First-principles data

Q: What does PBEsol ΔSCF on r²SCAN+rVV10 geometries give for an Al atom (bonded to 3 C, and to 3 Ru of the surface) of intact adsorbed AlEt3 on bare Ru(0001) (coverage 0.99 per nm²) (remark: its lab check passed, but had no case like this; partly dissociated, with a bond stretched by over 18%; its calibration, in a metal, may not carry over)?
A: The Al 2p3/2 XPS peak position on a Fermi-referenced binding-energy scale calibrated with one measured line is 72.66 eV.

Task: estimate the transition-state theory on optB88-vdW//r²SCAN+rVV10 result for the reaction [C8H17S]* + MoCl5 → Cl* + [C8H17S]MoCl4* at a full inhibitor layer of 1-octanethiol (bound by OctSH → C8H17S* + ½ H2; 5.9 per nm²) on bare Mo(110) surface (A = 1.54 nm², P = 10 Pa) (remark: not checked against measurements; from a constrained structure, not a true saddle; its electronic state is in doubt; the top may be a constrained point on the way into the layer; with estimated vibrations).
Answer: log10 of the rate constant of the reverse reaction in s⁻¹ at 400 °C -6.7

Q: What does r2SCAN give for an O atom (bonded to 2 In and 1 Zn; 3.20 Å from the defect) at an O vacancy (charge +2; the missing O was bonded to 3 In and 1 Ga; nearest metals Ga at 2.1 Å, In at 2.3 Å, In at 2.6 Å, In at 2.6 Å and Ga at 3.3 Å) in amorphous InGaZnO4 with a low mass density of 5.53 g cm⁻³ (remark: not checked against measurements; a learned potential made the glass; includes a lasting rearrangement of the glass; without the cell's charged background, about 0.2 eV higher per unit of positive charge; with the core hole its sign may differ)?
A: The initial-state O 1s core-level shift (CLS) from the mean O binding energy in the defect-free film is -0.30 eV and the initial-state oxygen 1s core-electron binding energy minus that of the same atom without the defect is 0.06 eV.

Q: What does HSE06 give for the scandium osmium boride ScOs3B4 in Cmcm, no. 63 (r2SCAN-relaxed structure, a < c < b)?
A: The G/A (ballistic) across (001) is 0.292 ×10¹⁵ S/m², the G/A (ballistic) across (100) is 0.270 ×10¹⁵ S/m², the G/A (ballistic) across (010) is 0.0490 ×10¹⁵ S/m², the G/A (ballistic) across (110) is 0.262 ×10¹⁵ S/m², the G/A (ballistic) across (101) is 0.279 ×10¹⁵ S/m² and the G/A (ballistic) across (011) is 0.230 ×10¹⁵ S/m².

Q: What does LDA on r²SCAN+rVV10 geometries give for Al-for-Hf substitution at the (100)-plane 180° ferroelectric domain wall in o-phase (Pca2_1) Hf0.5Zr0.5O2 (with the tetragonal pattern reversed and the polar layers in register, cations ordered in planes that alternate along c, charge -1, defect at (0, 0, 0) of the non-polar parent's cell, one defect per 51 Å² of wall) (remark: not checked against measurements; the wall slides freely from some places; the wall is held partway through a step, so it depends on the defects' spacing; uncorrected for its images' field, which can attract the wall)?
A: The trapping energy of the defect at the domain wall, positive if attractive is 0.307 eV.

Q: What does RPBE give for a 4-atom Co cluster on TiN(111), with a full layer of O in the places of the next N (lowest form found, unreacted with the surface) (remark: the same calculation in r2SCAN+rVV10 missed its lab check; rests on an intact structure that is metastable against reacting with the surface; an idealized termination)?
A: The energy cost of splitting off one atom as an isolated adatom is 0.67 eV.

Task: estimate the HSE06 result for F on O's site next to interstitial H in monoclinic HfO2 in P21/c (charge +1, spin 1/2, on the O site with 3 Hf at a mean 2.08 Å, about C1 symmetry, nucleus: H with 1 O at 0.98 Å and 1 Hf at 2.34 Å, part of the defect, 2.34 Å from the atom with the most spin) (remark: this charge is never the stable one).
Answer: isotropic ¹H HFCC a_iso 6.11 MHz, T(¹H) (A∥ = A_iso + 2T) 2.12 MHz, site spin magnetisation (Voronoi-cell integration) 0.011 electrons and PAW-sphere s spin population of the atom 0.001 electrons

Q: What does PBE0-D3(BJ)//ωB97X-D3(BJ) give for the gas-phase dissociative ionization e⁻ + WOF4(NHMe2) → WOF4⁺ + HNMe2 + 2 e⁻ (remark: not checked against measurements)?
A: The minimum energy thermochemically required for the reaction at 0 K is 13.85 eV.

Q: What does rev-vdW-DF2 give for dissociative splitting of N2(ads) to 2 N(ads) over Si-terminated TaSi2 (10-12)?
A: The length of the breaking N-N bond at the TS is 1.74 Å, the imaginary frequency of the transition state (magnitude, rigid slab) is 413 1/cm, the transition-state net Bader charge of the adsorbate is -2.52 e and the ZPE correction to E_a,fwd is -0.06 eV.

Q: What does r2SCAN give for a substitutional Na impurity at the In site in bixbyite In2O3 in Ia-3, no. 206 (0 charge state, on the indium site with 6 oxygen neighbors between 2.13 and 2.23 Å) (remark: such values missed their lab check)?
A: The initial-state O 1s core-level binding energy shift relative to the pristine crystal, averaged over 2 atoms at 2.2 Å from the defect center (lower value of 2 inequivalent site types at that distance) is -0.46 eV, the initial-state ΔE_B(O 1s) w.r.t. perfect crystal (avg. of 2 atoms at r = 2.2 Å from defect center, higher-valued of 2 site types at this r) is 1.63 eV, the initial-state E_B(defective) − E_B(pristine) for O 1s, averaged over 2 atoms 2.3 Å from the defect center is -0.76 eV, the initial-state E_B(defective) − E_B(pristine) for O 1s, averaged over 2 atoms 3.7 Å from the defect center is -0.17 eV and the initial-state E_B(defective) − E_B(pristine) for O 1s, averaged over 2 atoms 4.2 Å from the defect center is 0.39 eV.

Q: What does r²SCAN+rVV10 give for a Si atom (in H2ISi; bonded to 2 H and I, and to O of the surface) of the adsorbed product of the step O-H* + SiH2I2 → O-SiH2I* + HI on hydroxylated α-Al2O3(0001) (15.3 bridging OH/nm²) (coverage 0.73 × 10¹⁴ cm⁻²) (remark: the product may have lower forms)?
A: The distance from Si to its nearest bonded H neighbour is 1.46 Å, the maximum bond distance r_max(Si–H) is 1.48 Å, the bonded Si–I distance is 2.55 Å, the length of the Si-O bond to the substrate is 1.62 Å and the height above the topmost non-hydrogen atom of the adsorbate-free surface is 1.6 Å.

Task: estimate the LAK ΔSCF on r²SCAN geometries result for an O atom (of a hydroxyl; neighbours In at 2.24 Å (which has 5 O), In at 2.29 Å (6 O), In at 2.31 Å (5 O); H at 0.986 Å; 0.99 Å from the defect) at an O vacancy holding two H (charge +2; as one H on metal and a hydroxyl; the missing O was bonded to 1 In, 1 Ga and 1 Zn; nearest metals Ga at 1.8 Å, Zn at 2.1 Å, In at 2.1 Å, Ga at 3.0 Å and Zn at 3.6 Å) in amorphous In-Ga-Zn oxide (In:Ga:Zn = 2:1:1) (remark: a learned potential made the glass; includes a lasting rearrangement of the glass; without the cell's charged background, about 0.2 eV higher per unit of positive charge).
Answer: core-electron binding energy shift ΔCEBE of O 1s from the O mean in the defect-free film 1.35 eV

Q: What does r²SCAN+rVV10 give for (diisopropylamino)silane adsorbed on bare W(110) surface (1.13 nm² of surface per supercell)?
A: The adsorption-induced dipole moment per cell, positive if its positive end points away from the surface is 0.53 e Å, the change in work function upon adsorption is -0.85 eV, the zero-point energy correction to the adsorption energy is -0.04 eV and the harmonic adsorption entropy at 250 °C and 1 bar is -209 J/(mol K).

Task: estimate the ωB97X-D3(BJ) result for gaseous InHCl (name: chlorohydridoindium).
Answer: net Hirshfeld charge on the In atom 0.42 e, net Hirshfeld charge on the H atom -0.11 e, net Hirshfeld charge on the Cl atom -0.31 e, Hirshfeld spin density on In 0.70, Hirshfeld spin density on H 0.20 and Hirshfeld spin density on Cl 0.10

Task: estimate the LAK with a full core hole on r²SCAN geometries result for the mean spectrum of 8 random O atoms in amorphous In-Ga-Zn oxide (In:Ga:Zn = 5:1:6) (defect-free, quenched sample 2, 1 eV broadening, energy scale calibrated to ZnO's measured peak) (remark: not checked against measurements; a learned potential made the glass).
Answer: oxygen K-edge photoabsorption cross section at peak 1 of 2 0.92 Mb and oxygen K-edge photoabsorption cross section at peak 2 of 2 0.68 Mb

Q: What does rev-vdW-DF2 give for the loss of one F atom from adsorbed CF3C(O)CC(CF3)O to the Ir(211) surface, leaving CF2C(O)CC(CF3)O* and F* (remark: this method missed its lab check)?
A: The intrinsic activation energy of the surface step, from the adsorbed reactant is 0.87 eV.

Task: estimate the HSE06 (as a correction to r²SCAN forces) result for 3C-SiC in F-43m.
Answer: lattice parameter a 4.344 Å
In experiments on SiC (F-43m), a = 4.36 Å (β, cubic, 300 K).

Q: What does PW6B95-D3(BJ)//ωB97X-D3(BJ) give for the reactant complex of the gas-phase ligand exchange MoO2F2 + SiH3N(CH3)2 → MoO2(N(CH3)2)F + SiH3F (spin singlet) (remark: not checked against measurements)?
A: The relative enthalpy at 298 K (vs. separated reactants) is -81.9 kJ mol⁻¹.

Q: What does r²SCAN with HSE06 band edges give for a substitutional F impurity at the O site in zirconium oxide ZrO2 in P4_2/nmc, no. 137 (Δμ_i = 0 for all elements, relative to the elemental phases) (remark: not checked against measurements)?
A: The defect formation energy at mid-gap is -1.26 eV and the defect charge state q (E_F at midgap) is 1 e.

Q: What does r²SCAN+rVV10 give for BF3 at the β-Si3N4(0001) surface with F and NH densities of 6.0 and 6.0 per nm² (molecularly adsorbed at 0.67 per nm²)?
A: The d_min(B_ads···F_surf), nonbonded is 2.37 Å and the largest change in B-F bond length on adsorption is 0.014 Å.

Q: What does RPBE give for Al solute atom at a CSL interface of Mo(110) and Ru(0001) (one impurity atom per 1.05 nm², near-coincidence match of 15:16 surface cells, in-plane rotation 24.7°, misfit accommodated by straining the ruthenium 3% and 0.9%) (remark: the same calculation in r2SCAN missed its lab check; an idealized interface, with no sites tried inside the Ru)?
A: The change in ideal work of separation per segregant atom, Rice-Wang thermodynamic model, segregant on the Ru fracture surface (negative if embrittling) is 0.22 eV.

Q: What does PBEsol + Boltzmann transport with a constant mean free path give for CsHg2 intermetallic in Imma, no. 74 (relaxed using the r2SCAN functional, a the shortest axis and c the longest) (remark: the same calculation in r2SCAN missed its lab check)?
A: The apparent carrier density 1/(e·abs(⟨R_H⟩)) at 295 K is 3.56 ×10²² cm⁻³ and the Hall mobility per nm of mean free path at 295 K is 0.622 cm² V⁻¹ s⁻¹.

Task: estimate the rev-vdW-DF2//r²SCAN+rVV10 result for the etch step (*Si)SiCl3 + HCl(g) → *SiH + SiCl4(g) (HCl breaking the last Si-Si back bond; once the site has reacted with 2 HCl) on mono-H-terminated Si(111), one H per top-layer Si (periodic surface cell, 1.15 nm² in area) (remark: not checked against measurements).
Answer: energy of adsorption before the reaction step (negative if bound) -0.18 eV and reaction energy from the separated reactants to the separated products, at the best site found -1.13 eV

Task: estimate the scalar-relativistic r²SCAN result for a neutral gas-phase Br atom (lowest unrestricted SCF solution found).
Answer: net number of unpaired spins 1 and highest occupied orbital energy -7.75 eV

Task: estimate the r²SCAN-D4//ωB97X-D3(BJ) result for dissociative electron attachment to gas-phase TaCl4(NH2) producing TaCl4⁻ and NH2 (remark: not checked against measurements; a ground state's spin is unsure).
Answer: minimum energy thermochemically required for the reaction at 0 K 1.91 eV

Q: What does PBE0-D3(BJ)//ωB97X-D3(BJ) give for the gas-phase dissociative electron attachment e⁻ + SiH2(C2H4) → SiH2⁻ + C2H4 (remark: not checked against measurements)?
A: The minimum energy thermochemically required for the reaction at 0 K is 0.92 eV.

Q: What does ωB97M-V//ωB97X-D3(BJ) give for the gas-phase dissociative ionization e⁻ + GeMe3(OMe) → GeMe3⁺ + OCH3 + 2 e⁻ (remark: not checked against measurements)?
A: The minimum energy thermochemically required for the reaction at 0 K is 10.20 eV.

Task: estimate the r2SCAN result for the 10 O atoms (those within 4 Å of the defect) at interstitial H (charge -1; as H on metal; nearest metals Zn at 1.6 Å, Zn at 1.9 Å, Ga at 2.2 Å, Ga at 3.0 Å and Ga at 3.1 Å) in amorphous Ga-Zn oxide (Ga:Zn = 1:1) (remark: not checked against measurements; a learned potential made the glass; usually not the lowest form at this charge; without the cell's charged background, about 0.2 eV higher per unit of positive charge).
Answer: initial-state contribution to the mean oxygen 1s binding-energy shift from the same atoms in the absence of the defect -0.19 eV

Q: What does r²SCAN+rVV10 give for the reaction O(surface) + 2 HF(g) → 2 F(surface) + H2O(g) on rearranged form of amorphous SiO2 with F, after replacing 2.8 O per nm² by 2 F each (1.45 nm² cell) (remark: not checked against measurements; one patch of a glass that a learned potential made)?
A: The average ΔE of reaction over the coverage range from zero to the present coverage is -1.11 eV and the avg. reaction energy, initial coverage 2.1 nm⁻², final coverage as stated is -1.01 eV.

Q: What does rev-vdW-DF2 give for HCl adsorbed on the Al-terminated θ-CuAl2(001) surface (remark: some starts fell apart, so it may be short-lived)?
A: The d_Cl–H of the adsorbed species is 1.33 Å.

Q: What does transition-state theory with Eckart tunneling on PBE0-D3(BJ)//ωB97X-D3(BJ) give for the gas-phase abstraction Ru(cymene)(tmm) + H → Ru(cyclo[C(CH(CH3)2)CHCHC(CH2)CHCH])(tmm) + H2 (cymene: p-cymene, tmm: trimethylenemethane) (remark: not checked against measurements)?
A: The log10 of the high-pressure-limit rate constant (cm³ molecule⁻¹ s⁻¹) at 100 °C is -12.6, the log10 of the high-pressure-limit rate constant (cm³ molecule⁻¹ s⁻¹) at 200 °C is -12.3, the log10 of the high-pressure-limit rate constant (cm³ molecule⁻¹ s⁻¹) at 300 °C is -12.1 and the log10 of the high-pressure-limit rate constant (cm³ molecule⁻¹ s⁻¹) at 400 °C is -11.9.

Q: What does PBE0-D3(BJ)//ωB97X-D3(BJ) give for the gas-phase dissociative electron attachment e⁻ + SnMeBr → SnBr⁻ + CH3 (remark: not checked against measurements)?
A: The minimum energy thermochemically required for the reaction at 0 K is 0.85 eV.